Relaxed structures from a DFT study of interstitial O near the interface of amorphous HfO2 on amorphous SiO2

They can include metastable forms and reference structures, such as a clean host or a free molecule. Learned potentials proposed many of the starting structures, and made any amorphous part.

A periodic cell (Hf40O151Si35, charge +1, net moment 1 μB), relaxed in r2SCAN:
226
Lattice="11 0 0 0 11 0 0 0 24.3671" pbc="T T T"
O 7.002 3.687 0.052
Hf 8.018 7.368 0.124
Si 7.967 2.376 0.155
Hf 3.284 10.771 0.206
O 0.779 8.715 0.543
O 1.175 3.273 0.593
O 7.01 1.264 0.92
Hf 4.319 7.612 0.88
O 9.285 2.808 1.05
Hf 10.547 4.628 1.109
O 6.231 8.028 1.213
O 1.601 0.274 1.262
Hf 10.792 10.367 1.325
O 9.036 8.714 1.394
O 8.7 5.828 1.461
Hf 7.251 10.1 1.471
O 3.951 0.903 1.867
O 3.409 9.282 1.867
O 9.013 0.149 1.973
Hf 2.202 2.098 2.076
O 0.626 5.854 2.285
O 4.129 3.392 2.496
O 3.429 6.719 2.467
Hf 5.633 1.974 2.658
O 0.168 1.456 2.926
O 5.824 10.816 2.913
O 7.362 3.018 2.959
O 0.201 9.146 2.987
Hf 9.224 1.888 3.087
O 9.8 4.119 3.208
Hf 7.878 4.976 3.18
Hf 1.64 7.662 3.212
O 7.537 9.152 3.293
Hf 9.331 8.296 3.403
O 1.545 3.461 3.533
Hf 3.727 10.46 3.48
Hf 4.001 5.096 3.645
O 5.967 5.515 3.605
O 2.514 0.976 3.91
Hf 0.343 5.021 4.275
O 8.344 6.669 4.298
O 8.179 0.602 4.361
O 10.925 7.126 4.398
O 2.766 8.764 4.462
O 5.337 1.733 4.594
O 2.183 5.969 4.589
Hf 6.676 10.126 4.831
Hf 1.083 1.887 4.991
O 9.997 2.31 5.163
O 4.687 10.219 5.21
O 3.839 3.905 5.298
O 9.266 9.089 5.316
O 7.64 4.436 5.415
O 6.161 8.201 5.438
O 4.507 6.302 5.579
O 0.283 0.105 5.69
Hf 6.571 6.25 5.677
O 1.266 3.862 5.83
O 10.198 5.294 5.987
Hf 9.204 0.321 6.083
Hf 4.146 8.419 6.124
Hf 9.859 7.319 6.22
Hf 4.445 2.215 6.311
Hf 9.076 3.621 6.546
O 2.429 1.646 6.59
Hf 2.809 5.237 6.567
O 7.299 10.659 6.688
O 8.078 6.789 7.05
O 0.477 8.056 7.135
O 8.412 1.833 7.163
O 2.799 9.786 7.345
Hf 0.841 10.083 7.287
O 3.106 7.106 7.361
O 4.899 0.595 7.52
O 5.945 2.906 7.551
O 0.082 3.14 7.798
O 9.801 10.316 7.783
O 3.453 3.704 7.883
O 5.108 8.777 7.898
O 1.278 5.521 7.971
O 5.862 5.794 8.08
Hf 6.785 0.99 8.21
Hf 1.876 2.27 8.497
O 8.851 4.268 8.453
O 0.862 0.533 8.705
Hf 1.701 7.409 8.806
Hf 7.824 6.054 8.957
Hf 4.057 10.367 8.95
Hf 5.158 3.986 9.174
Hf 10.853 4.655 9.199
O 9.843 6.519 9.213
Hf 4.959 7.416 9.345
O 3.359 1.319 9.474
O 3.631 5.743 9.545
O 3.209 8.509 9.626
O 0.463 8.945 9.58
O 6.132 10.495 9.562
O 8.452 1.135 9.657
O 6.98 7.643 9.782
Hf 10.094 10.825 9.755
O 5.973 2.227 10.032
O 1.343 3.495 10.232
O 6.898 4.634 10.16
O 1.084 6.211 10.476
Hf 7.98 2.919 10.593
O 9.112 9.288 10.692
O 3.958 3.711 10.944
O 9.841 3.714 10.854
O 4.03 6.248 10.89
Hf 10.42 7.666 10.884
Hf 7.09 9.412 10.984
O 10.828 0.885 11.2
O 5.183 8.511 11.239
O 3.871 10.671 11.258
Hf 4.186 1.746 11.386
Hf 2.513 5.054 11.63
O 8.918 6.645 11.804
Hf 0.246 2.619 11.899
Si 4.193 9.39 12.194
O 7.323 10.931 12.168
O 2.366 1.997 12.349
O 7.87 2.459 12.458
O 0.408 7.709 12.553
O 5.429 1.633 12.89
O 7.227 8.214 12.948
O 2.93 8.716 12.946
O 0.944 4.381 13.007
Si 6.986 1.225 13.067
Si 8.352 7.037 13.25
O 3.286 5.825 13.281
O 5.197 9.783 13.437
Si 1.854 1.459 13.842
O 0.326 1.943 13.792
O 1.993 10.881 13.905
O 7.665 5.832 14.07
Si 0.053 7.568 14.113
Si 6.144 8.675 14.139
O 9.443 7.76 14.211
Si 2.281 9.367 14.305
O 9.631 4.205 14.402
O 5.313 7.325 14.391
Si 0.228 4.581 14.513
Si 4.287 6.048 14.515
O 7.409 0.929 14.593
O 5.073 4.638 14.71
O 0.433 6.158 14.775
O 0.918 8.706 14.847
O 2.821 2.134 14.917
Si 8.346 4.846 15.176
O 7.06 9.372 15.276
O 3.336 9.288 15.52
Si 7.669 10.839 15.739
O 7.237 3.826 15.791
O 0.732 3.868 15.868
O 3.557 6.335 15.944
Si 5.624 3.883 16.04
O 9.228 10.886 16.209
O 4.998 2.403 16.265
Si 3.451 1.959 16.396
O 8.91 5.734 16.405
O 0.353 1.386 16.831
O 3.202 0.471 16.937
Si 3.4 9.886 17.014
O 6.855 0.245 17.066
Si 0.948 2.891 17.141
O 5.08 4.71 17.342
Si 10.039 0.615 17.421
O 2.55 2.874 17.384
Si 4.349 6.168 17.352
O 5.608 7.174 17.501
O 4.85 9.659 17.616
Si 9.004 5.761 18.011
O 2.409 9.079 18
O 9.181 1.756 18.215
Si 6.184 10.307 18.175
O 0.237 3.37 18.519
O 10.376 6.481 18.461
O 3.299 6.551 18.52
O 8.802 4.281 18.599
O 7.094 9.035 18.592
O 10.391 10.531 18.575
O 7.855 6.59 18.713
Si 6.577 7.509 18.749
Si 9.725 3.053 19.031
Si 2.663 7.931 19.123
O 5.922 0.2 19.479
O 1.272 7.601 19.802
Si 10.731 7.207 19.859
Si 9.884 10.172 20.077
O 5.88 7.192 20.172
O 9.893 8.562 20.192
O 3.641 8.497 20.305
O 8.404 10.741 20.404
Si 6.988 0.474 20.648
O 9.631 2.868 20.651
O 7.167 2.064 20.761
O 10.48 6.15 21.074
Si 4.685 7.603 21.169
O 10.882 10.884 21.153
Si 8.31 2.841 21.592
O 3.874 6.316 21.727
O 7.755 4.31 21.969
O 6.309 10.946 22.01
O 5.378 8.475 22.369
Si 0.391 0.336 22.609
O 0.947 1.879 22.606
Si 10.641 6.581 22.627
O 1.009 7.511 22.608
O 5.156 4.242 22.654
O 2.546 4.13 22.793
Si 3.832 5.157 22.874
O 1.702 10.296 22.946
O 8.506 2.045 23.015
Si 6.119 9.749 23.037
Si 6.652 4.629 23.122
O 9.396 7.447 23.121
Si 1.931 2.813 23.518
Si 1.569 8.686 23.524
O 6.761 6.156 23.557
O 10.753 5.335 23.672
O 10.406 0.022 23.825
O 3.163 8.636 23.841
O 7.502 9.371 23.8
O 3.065 1.808 24.105
O 3.904 5.923 24.292
O 5.255 10.303 24.315

A periodic cell (Hf40O151Si35), relaxed in r2SCAN:
226
Lattice="11 0 0 0 11 0 0 0 24.3671" pbc="T T T"
O 7.025 3.719 0.053
Si 7.981 2.403 0.176
Hf 8.058 7.373 0.152
Hf 3.331 10.792 0.201
O 1.21 3.277 0.55
O 0.815 8.761 0.566
O 7.013 1.293 0.923
Hf 4.353 7.634 0.883
O 9.303 2.833 1.057
Hf 10.605 4.636 1.152
O 6.269 8.027 1.213
O 1.667 0.286 1.252
O 9.064 8.745 1.389
Hf 10.832 10.439 1.375
O 8.733 5.858 1.491
Hf 7.278 10.114 1.468
O 4.006 0.927 1.849
O 3.458 9.306 1.865
O 9.014 0.179 1.963
Hf 2.241 2.124 2.053
O 0.676 5.897 2.27
O 4.183 3.417 2.514
O 3.476 6.741 2.46
Hf 5.672 1.993 2.682
O 0.18 1.421 2.854
O 5.861 10.825 2.919
O 7.394 3.049 2.969
O 0.225 9.175 2.991
Hf 9.26 1.916 3.085
O 9.84 4.149 3.218
Hf 7.919 5.013 3.233
Hf 1.664 7.677 3.195
O 7.564 9.149 3.283
O 1.54 3.482 3.399
Hf 9.367 8.302 3.394
Hf 3.752 10.489 3.48
Hf 4.036 5.128 3.664
O 5.998 5.541 3.654
O 2.565 1.038 3.905
Hf 0.426 5.027 4.313
O 8.411 6.693 4.326
O 8.206 0.618 4.351
O 10.972 7.147 4.394
O 2.769 8.802 4.452
O 5.376 1.729 4.618
O 2.226 6.017 4.573
Hf 6.712 10.103 4.829
Hf 1.166 2.022 4.989
O 10.048 2.334 5.134
O 4.727 10.194 5.187
O 3.932 3.935 5.329
O 9.317 9.126 5.29
O 7.671 4.455 5.43
O 6.183 8.183 5.439
O 4.467 6.35 5.572
O 0.34 0.191 5.654
O 1.324 3.919 5.811
Hf 6.547 6.234 5.761
Hf 9.257 0.351 6.044
O 10.22 5.328 5.992
Hf 4.152 8.414 6.116
Hf 9.88 7.332 6.202
Hf 4.506 2.245 6.331
Hf 9.126 3.636 6.529
O 2.475 1.693 6.611
Hf 2.806 5.194 6.589
O 7.353 10.648 6.681
O 8.111 6.85 7.041
O 8.446 1.838 7.136
O 0.53 8.066 7.141
Hf 0.898 10.116 7.188
O 2.84 9.767 7.26
O 4.925 0.589 7.485
O 5.999 2.872 7.587
O 3.263 7.02 7.572
O 9.868 10.31 7.734
O 5.142 8.831 7.842
O 5.9 5.792 7.93
O 0.055 3.047 7.976
O 3.483 3.755 7.966
O 1.281 5.536 8.022
Hf 6.821 0.956 8.171
O 8.893 4.331 8.378
Hf 1.865 2.274 8.498
O 0.963 0.453 8.691
Hf 1.663 7.427 8.828
Hf 7.805 6.068 8.915
Hf 4.047 10.399 8.911
Hf 10.832 4.633 9.207
O 9.813 6.524 9.246
Hf 4.879 7.433 9.244
Hf 5.197 3.935 9.273
O 3.384 1.323 9.48
O 8.445 1.061 9.623
O 3.169 8.6 9.597
O 0.419 8.926 9.647
O 6.093 10.493 9.565
O 6.939 7.665 9.713
Hf 10.134 10.738 9.711
O 5.961 2.201 10.111
O 7.032 4.538 10.079
O 3.537 6.03 10.174
O 1.33 3.499 10.297
O 4.971 5.72 10.447
O 1.042 6.216 10.507
Hf 8.001 2.818 10.597
O 9.062 9.265 10.679
O 9.818 3.683 10.865
Hf 10.369 7.642 10.912
O 3.862 3.642 10.956
Hf 7.035 9.369 10.952
O 10.802 0.863 11.146
O 5.107 8.418 11.226
O 3.851 10.641 11.272
Hf 4.159 1.696 11.41
Hf 2.429 4.984 11.609
Hf 0.21 2.573 11.893
O 8.896 6.618 11.868
Si 4.152 9.34 12.177
O 7.267 10.891 12.159
O 2.318 1.92 12.357
O 7.868 2.407 12.474
O 0.364 7.739 12.586
O 5.405 1.615 12.928
O 0.922 4.335 13.021
O 7.209 8.205 12.964
O 2.891 8.698 12.965
Si 6.958 1.185 13.064
O 3.356 5.848 13.126
Si 8.33 7.038 13.299
O 5.16 9.745 13.419
O 0.27 1.893 13.791
Si 1.802 1.423 13.851
O 1.952 10.851 13.988
O 7.642 5.844 14.139
Si 0.023 7.56 14.139
Si 6.114 8.663 14.135
O 9.415 7.766 14.269
Si 2.269 9.332 14.339
O 9.585 4.159 14.351
Si 4.273 6.032 14.434
O 5.301 7.304 14.392
Si 0.175 4.549 14.499
O 7.401 0.894 14.59
O 5.036 4.611 14.655
O 0.386 6.124 14.756
O 2.759 2.154 14.907
O 0.924 8.651 14.905
Si 8.33 4.797 15.176
O 7.006 9.357 15.297
O 3.348 9.263 15.541
O 7.192 3.807 15.788
O 3.485 6.3 15.842
Si 7.627 10.822 15.752
O 0.666 3.845 15.862
Si 5.576 3.885 16.006
O 4.939 2.415 16.264
O 9.178 10.86 16.254
Si 3.391 1.97 16.381
O 8.993 5.592 16.416
O 0.301 1.378 16.849
O 3.129 0.477 16.9
Si 3.354 9.9 17.023
O 6.795 0.262 17.058
Si 0.893 2.886 17.14
O 5.037 4.754 17.284
Si 4.262 6.191 17.268
Si 9.993 0.607 17.45
O 2.496 2.877 17.382
O 5.479 7.247 17.438
O 4.775 9.729 17.699
Si 8.968 5.725 18.017
O 2.346 9.091 17.988
O 9.139 1.76 18.235
Si 6.146 10.344 18.195
O 3.201 6.549 18.435
O 0.182 3.387 18.51
O 10.303 6.479 18.509
O 7.747 6.584 18.522
O 7.042 9.047 18.565
O 10.367 10.536 18.607
O 8.743 4.287 18.7
Si 6.497 7.525 18.665
Si 9.689 3.051 19.061
Si 2.615 7.928 19.094
O 5.928 0.239 19.502
O 1.236 7.607 19.797
Si 10.698 7.204 19.895
O 5.852 7.174 20.104
Si 9.87 10.171 20.112
O 9.86 8.56 20.22
O 3.623 8.476 20.257
O 8.391 10.741 20.425
Si 6.99 0.5 20.676
O 9.651 2.844 20.677
O 7.182 2.088 20.779
O 10.492 6.152 21.114
Si 4.685 7.609 21.13
O 10.875 10.876 21.179
Si 8.329 2.851 21.621
O 3.886 6.326 21.705
O 7.792 4.329 21.976
O 6.309 10.978 22.035
O 5.399 8.503 22.297
Si 0.418 0.347 22.622
O 0.985 1.886 22.57
O 5.191 4.271 22.639
O 1.036 7.524 22.634
Si 10.669 6.593 22.667
O 2.582 4.14 22.765
Si 3.859 5.175 22.864
O 1.727 10.306 22.937
O 8.515 2.053 23.036
Si 6.146 9.743 23.029
Si 6.683 4.66 23.125
O 9.428 7.471 23.139
Si 1.967 2.819 23.487
O 6.792 6.189 23.542
Si 1.594 8.708 23.546
O 10.777 5.349 23.704
O 3.194 8.652 23.837
O 7.53 9.366 23.78
O 10.449 0.066 23.854
O 3.111 1.815 24.058
O 3.93 5.947 24.275
O 5.293 10.273 24.322

A periodic cell (Hf40O151Si35), relaxed in r2SCAN:
226
Lattice="11 0 0 0 11 0 0 0 24.3671" pbc="T T T"
O 7.031 3.721 0.06
Si 7.985 2.402 0.181
Hf 8.062 7.372 0.155
Hf 3.336 10.789 0.201
O 1.218 3.276 0.552
O 0.822 8.761 0.57
O 7.016 1.291 0.922
Hf 4.358 7.632 0.884
O 9.308 2.83 1.061
Hf 10.61 4.633 1.153
O 6.274 8.026 1.216
O 1.674 0.285 1.253
O 9.067 8.745 1.388
Hf 10.838 10.442 1.381
O 8.739 5.857 1.493
Hf 7.28 10.111 1.467
O 4.012 0.924 1.849
O 3.462 9.303 1.865
O 9.015 0.178 1.964
Hf 2.248 2.122 2.053
O 0.681 5.893 2.27
O 4.185 3.413 2.514
O 3.48 6.738 2.46
Hf 5.676 1.99 2.683
O 0.182 1.413 2.852
O 5.864 10.822 2.919
O 7.397 3.045 2.97
O 0.228 9.172 2.992
Hf 9.262 1.913 3.087
O 9.843 4.146 3.219
Hf 7.923 5.009 3.233
Hf 1.666 7.673 3.193
O 7.568 9.146 3.282
O 1.54 3.477 3.399
Hf 9.37 8.298 3.392
Hf 3.755 10.486 3.48
Hf 4.039 5.126 3.665
O 6.002 5.537 3.653
O 2.568 1.035 3.904
Hf 0.429 5.023 4.313
O 8.413 6.69 4.327
O 8.207 0.614 4.352
O 10.975 7.143 4.392
O 2.771 8.799 4.452
O 5.379 1.724 4.619
O 2.229 6.013 4.572
Hf 6.715 10.099 4.829
Hf 1.169 2.017 4.989
O 10.052 2.329 5.133
O 4.729 10.19 5.187
O 3.934 3.931 5.329
O 9.32 9.123 5.288
O 7.675 4.452 5.429
O 6.185 8.178 5.437
O 4.47 6.346 5.571
O 0.343 0.185 5.653
O 1.327 3.915 5.811
Hf 6.55 6.23 5.761
Hf 9.26 0.345 6.043
O 10.223 5.324 5.992
Hf 4.154 8.409 6.116
Hf 9.881 7.328 6.199
Hf 4.508 2.241 6.331
Hf 9.13 3.631 6.529
O 2.477 1.688 6.609
Hf 2.808 5.189 6.59
O 7.355 10.643 6.681
O 8.113 6.847 7.041
O 8.448 1.832 7.134
O 0.53 8.059 7.14
Hf 0.899 10.109 7.188
O 2.841 9.762 7.261
O 4.927 0.584 7.485
O 6.002 2.867 7.586
O 3.261 7.017 7.568
O 9.869 10.303 7.732
O 5.144 8.824 7.841
O 5.901 5.787 7.928
O 0.054 3.043 7.972
O 3.485 3.748 7.964
O 1.283 5.53 8.026
Hf 6.824 0.95 8.17
O 8.894 4.327 8.375
Hf 1.864 2.268 8.496
O 0.961 0.448 8.688
Hf 1.665 7.422 8.829
Hf 7.805 6.061 8.913
Hf 4.05 10.393 8.91
Hf 10.831 4.627 9.207
Hf 4.882 7.427 9.245
Hf 5.199 3.929 9.271
O 9.809 6.515 9.257
O 3.383 1.314 9.478
O 8.447 1.055 9.622
O 3.172 8.593 9.598
O 0.42 8.921 9.644
O 6.096 10.485 9.566
O 6.942 7.657 9.718
Hf 10.134 10.731 9.709
O 5.962 2.193 10.108
O 7.034 4.532 10.078
O 3.539 6.019 10.161
O 1.331 3.493 10.291
O 4.972 5.713 10.445
O 1.044 6.215 10.512
Hf 8.001 2.811 10.598
O 9.061 9.258 10.677
O 9.819 3.675 10.862
Hf 10.371 7.64 10.916
O 3.865 3.634 10.95
Hf 7.036 9.363 10.955
O 10.804 0.855 11.143
O 5.111 8.41 11.229
O 3.854 10.633 11.27
Hf 4.159 1.689 11.408
Hf 2.432 4.977 11.601
Hf 0.211 2.565 11.889
O 8.91 6.618 11.895
Si 4.157 9.335 12.179
O 7.27 10.889 12.159
O 2.32 1.913 12.354
O 7.864 2.404 12.476
O 0.363 7.776 12.588
O 5.403 1.609 12.927
O 0.928 4.329 13.009
O 7.213 8.205 12.977
O 2.899 8.694 12.973
Si 6.956 1.18 13.065
O 3.361 5.847 13.111
Si 8.341 7.047 13.322
O 5.165 9.745 13.418
Si 1.804 1.42 13.85
O 0.272 1.886 13.787
O 1.957 10.849 13.989
Si 0.029 7.574 14.14
Si 6.113 8.662 14.143
O 7.655 5.859 14.173
O 9.584 4.149 14.318
O 9.423 7.787 14.287
Si 2.282 9.332 14.346
Si 4.269 6.03 14.425
O 5.297 7.303 14.397
Si 0.172 4.549 14.48
O 7.396 0.891 14.591
O 5.036 4.611 14.649
O 0.382 6.124 14.728
O 2.757 2.162 14.902
O 0.943 8.645 14.919
Si 8.344 4.779 15.174
O 6.998 9.359 15.31
O 3.365 9.275 15.545
O 0.662 3.85 15.845
O 7.19 3.805 15.786
O 3.461 6.291 15.823
Si 7.624 10.825 15.759
Si 5.573 3.893 16.003
O 4.926 2.428 16.275
O 9.175 10.87 16.259
Si 3.378 1.981 16.382
O 9.057 5.519 16.419
O 3.095 0.489 16.895
O 0.289 1.396 16.854
Si 3.347 9.915 17.026
O 6.801 0.273 17.067
Si 0.879 2.906 17.134
O 5.041 4.78 17.273
Si 4.224 6.194 17.257
O 2.482 2.895 17.379
O 5.394 7.298 17.447
Si 9.983 0.625 17.456
O 4.76 9.782 17.718
Si 8.955 5.723 18.009
O 2.344 9.082 17.977
O 9.128 1.783 18.237
Si 6.142 10.366 18.208
O 3.146 6.52 18.42
O 7.69 6.584 18.382
O 0.162 3.421 18.495
O 10.262 6.51 18.52
Si 6.464 7.533 18.638
O 7.018 9.054 18.573
O 10.358 10.555 18.615
O 8.723 4.314 18.75
Si 9.679 3.071 19.068
Si 2.602 7.915 19.082
O 5.933 0.264 19.513
O 1.22 7.628 19.796
Si 10.683 7.222 19.903
O 5.87 7.149 20.094
Si 9.867 10.186 20.121
O 3.634 8.449 20.229
O 9.846 8.575 20.234
O 8.39 10.76 20.436
Si 6.991 0.518 20.691
O 9.661 2.846 20.683
O 7.184 2.106 20.794
O 10.49 6.16 21.116
Si 4.698 7.595 21.114
O 10.879 10.883 21.184
Si 8.341 2.86 21.63
O 3.899 6.319 21.702
O 7.809 4.339 21.99
O 6.31 10.989 22.047
O 5.406 8.508 22.273
Si 0.424 0.348 22.627
O 0.992 1.886 22.573
O 5.202 4.268 22.642
O 1.042 7.52 22.638
Si 10.675 6.591 22.671
O 2.591 4.138 22.765
Si 3.869 5.172 22.864
O 1.731 10.304 22.939
O 8.525 2.056 23.042
Si 6.149 9.74 23.023
Si 6.69 4.662 23.132
O 9.435 7.469 23.146
Si 1.976 2.818 23.489
O 6.791 6.192 23.547
Si 1.599 8.706 23.549
O 10.782 5.343 23.704
O 3.2 8.649 23.836
O 7.531 9.361 23.775
O 10.455 0.067 23.859
O 3.118 1.813 24.059
O 3.936 5.946 24.274
O 5.296 10.261 24.321

A periodic cell (Hf40O151Si35), relaxed in r2SCAN:
226
Lattice="11 0 0 0 11 0 0 0 24.3671" pbc="T T T"
O 7.037 3.698 0.062
Si 7.991 2.378 0.179
Hf 8.041 7.355 0.16
Hf 3.323 10.772 0.214
O 1.215 3.271 0.565
O 0.821 8.745 0.594
O 7.015 1.265 0.914
Hf 4.337 7.611 0.896
O 9.305 2.801 1.077
Hf 10.596 4.612 1.149
O 6.25 8.011 1.231
O 1.649 0.286 1.265
O 9.035 8.719 1.409
Hf 10.827 10.426 1.405
O 8.719 5.823 1.487
Hf 7.259 10.089 1.48
O 3.992 0.904 1.859
O 3.455 9.295 1.863
O 8.999 0.151 1.985
Hf 2.241 2.116 2.068
O 0.652 5.869 2.279
O 4.153 3.387 2.509
O 3.441 6.718 2.463
Hf 5.654 1.967 2.685
O 0.15 1.371 2.913
O 5.836 10.807 2.927
O 7.373 3.022 2.972
O 0.198 9.146 3.013
Hf 9.231 1.887 3.112
O 9.816 4.121 3.227
Hf 7.907 4.98 3.218
Hf 1.623 7.637 3.204
O 7.534 9.147 3.309
O 1.502 3.455 3.404
Hf 9.327 8.293 3.414
Hf 3.729 10.467 3.491
O 5.981 5.5 3.634
Hf 4.009 5.102 3.66
O 2.543 1.015 3.913
Hf 0.385 4.981 4.331
O 8.352 6.672 4.318
O 8.176 0.602 4.372
O 10.918 7.102 4.396
O 2.761 8.765 4.447
O 5.358 1.707 4.618
O 2.184 5.983 4.574
Hf 6.67 10.113 4.858
Hf 1.12 1.964 4.998
O 10 2.33 5.175
O 4.679 10.203 5.221
O 3.891 3.9 5.309
O 9.281 9.105 5.313
O 6.141 8.182 5.45
O 7.66 4.433 5.459
O 4.46 6.316 5.533
O 0.294 0.159 5.724
Hf 6.527 6.222 5.707
O 1.285 3.873 5.816
O 10.189 5.3 6.044
Hf 9.209 0.329 6.082
Hf 4.119 8.389 6.115
Hf 9.861 7.312 6.208
Hf 4.461 2.212 6.328
O 2.438 1.649 6.607
Hf 9.1 3.615 6.594
Hf 2.761 5.172 6.563
O 7.295 10.662 6.704
O 8.066 6.832 7.023
O 0.497 8.03 7.111
O 8.398 1.831 7.165
Hf 0.814 10.075 7.292
O 3.187 7.035 7.45
O 2.774 9.74 7.353
O 4.903 0.587 7.543
O 5.933 2.913 7.563
O 9.785 10.306 7.781
O 3.427 3.701 7.909
O 5.09 8.785 7.884
O 10.993 3.079 7.991
O 1.277 5.509 8.02
O 5.839 5.819 7.955
Hf 6.788 1.011 8.241
Hf 1.826 2.265 8.483
O 8.761 4.228 8.541
O 0.856 0.51 8.705
Hf 1.698 7.408 8.791
Hf 7.803 6.09 8.886
Hf 4.036 10.352 8.934
Hf 5.099 4.039 9.192
Hf 10.838 4.647 9.236
O 9.802 6.511 9.218
Hf 4.902 7.378 9.293
O 3.334 1.294 9.492
O 0.461 8.938 9.541
O 6.114 10.482 9.616
O 8.438 1.168 9.673
O 3.205 8.497 9.661
Hf 10.035 10.879 9.743
O 6.945 7.633 9.757
O 3.786 5.797 9.878
O 5.99 2.263 10.016
O 6.797 4.76 10.115
O 1.407 3.538 10.252
Hf 7.954 3.095 10.54
O 1.073 6.269 10.489
O 9.068 9.274 10.607
O 9.882 3.711 10.884
Hf 10.43 7.704 10.864
O 4.007 3.656 10.982
Hf 7.063 9.332 10.97
O 10.877 0.87 11.181
Hf 4.226 1.687 11.348
O 5.14 8.324 11.267
O 3.916 10.594 11.252
Hf 2.601 5.067 11.432
Hf 0.293 2.609 11.879
O 9.008 6.654 11.888
Si 4.203 9.305 12.181
O 7.471 10.805 12.215
O 2.417 1.902 12.324
O 7.48 3.55 12.441
O 8.123 2.21 12.478
O 0.379 7.956 12.544
O 5.53 1.551 12.825
O 1.062 4.356 12.947
O 3.497 5.908 12.98
O 7.27 8.192 12.969
O 2.959 8.692 13.004
Si 7.024 1.055 13.083
Si 8.428 7.067 13.316
O 5.252 9.742 13.384
Si 1.891 1.444 13.824
O 0.366 1.932 13.773
O 2.02 10.871 13.981
Si 0.086 7.646 14.092
Si 6.181 8.654 14.141
O 9.678 4.168 14.246
O 7.744 5.902 14.191
O 9.485 7.841 14.283
Si 0.271 4.585 14.397
Si 4.326 6.035 14.354
O 5.359 7.306 14.403
Si 2.34 9.361 14.361
O 7.393 0.883 14.634
O 5.072 4.607 14.587
O 0.449 6.172 14.603
O 2.843 2.179 14.881
O 1.004 8.67 14.928
Si 8.43 4.763 15.123
O 7.054 9.352 15.316
O 3.431 9.317 15.553
O 7.242 3.816 15.73
O 3.468 6.287 15.726
O 0.743 3.916 15.792
Si 7.671 10.811 15.794
Si 5.624 3.913 15.951
O 4.974 2.455 16.277
O 9.228 10.896 16.262
Si 3.418 2.012 16.38
O 9.171 5.431 16.399
O 0.313 1.463 16.832
O 3.104 0.525 16.902
Si 3.369 9.951 17.037
O 6.864 0.248 17.111
Si 0.909 2.977 17.093
O 5.081 4.831 17.196
Si 4.198 6.205 17.18
O 2.512 2.941 17.357
O 5.303 7.361 17.443
Si 10.027 0.675 17.453
O 4.769 9.844 17.752
Si 8.947 5.728 17.962
O 2.361 9.086 17.956
O 9.16 1.828 18.228
O 7.619 6.561 18.16
Si 6.167 10.364 18.247
O 3.081 6.482 18.323
O 0.167 3.5 18.446
O 10.199 6.571 18.516
Si 6.435 7.506 18.592
O 7.003 9.025 18.607
O 10.408 10.61 18.618
O 8.718 4.359 18.779
Si 2.6 7.883 19.028
Si 9.701 3.123 19.056
O 5.957 0.273 19.543
O 1.224 7.612 19.765
Si 10.679 7.243 19.896
O 5.901 7.068 20.062
Si 9.901 10.221 20.115
O 3.666 8.377 20.162
O 9.876 8.612 20.235
O 8.42 10.787 20.416
Si 7.025 0.536 20.706
O 9.692 2.881 20.673
O 7.216 2.124 20.802
O 10.48 6.176 21.106
Si 4.728 7.553 21.074
O 10.897 10.902 21.198
Si 8.376 2.879 21.631
O 3.924 6.297 21.702
O 7.829 4.349 22.005
O 6.365 -0.001 22.068
O 5.421 8.515 22.205
O 0.984 1.879 22.603
O 5.208 4.241 22.646
O 1.023 7.517 22.645
Si 0.42 0.342 22.654
Si 10.66 6.581 22.669
O 2.595 4.123 22.771
Si 3.879 5.153 22.866
O 8.559 2.065 23.04
Si 6.147 9.728 23.007
O 1.724 10.293 22.966
Si 6.693 4.644 23.139
O 9.417 7.448 23.156
Si 1.978 2.81 23.505
O 6.768 6.176 23.559
Si 1.59 8.69 23.566
O 10.773 5.327 23.698
O 3.192 8.621 23.838
O 7.511 9.331 23.787
O 10.443 0.042 23.876
O 3.116 1.802 24.076
O 3.937 5.924 24.278
O 5.273 10.245 24.292
